First-principles data

Within BLYP, MnCdNa₂Cl₆ (R3, #146) is found to have a largest single-site spin moment (m_max) of 4.479 μ_B.
Within r2SCAN, the (11-20) surface of In3Al2Sb5 (R3m) (4.5 Å film) is found to have an E_surf of 0.4 J/m^2.
GaZn₂Y₃(11-20) surface (P-3m1, #164) (film 10.0 angstroms in thickness) was studied in SOGGA (remark: doubtful: it includes the strain energy of another functional's geometry), where its E_surf equals 1.3 J/m^2.
The (100) surface of ScIn3AlN5 (Imm2) (6.9 Å film) was studied in HSE06, where its computed bandgap energy equals 1.4 eV.